Au [Fm-3m]
functional: GGA-PBE
second-order elastic constant C44: 26.76 GPa
observed: C44 41.5 GPa (fcc, single crystal, 298 K)